crystal & functional & remark & lowest-barrier direction's hop activation energy [eV] \\
\hline
isolated B adatom on Mo(110) & r2SCAN+rVV10 & this method missed its lab check on barriers & 1.029 \\
single Cu atom adsorbed on TiN(111) with a complete O overlayer at the bulk-continuation N sites & RPBE & the same calculation in r2SCAN+rVV10 missed its lab check on barriers; an idealized termination & 0.053 \\